{"compound": "KTlO", "space_group": "C2/m, no. 12", "system": "(010) facet, 5.4 Å thick film", "method": "DFT-r2SCAN", "electron affinity χ [eV]": 2.27}
{"compound": "CaMg14Hf", "space_group": "P4/mmm", "method": "DFT-r2SCAN", "lattice parameter a [Å]": 6.536, "c [Å]": 8.730}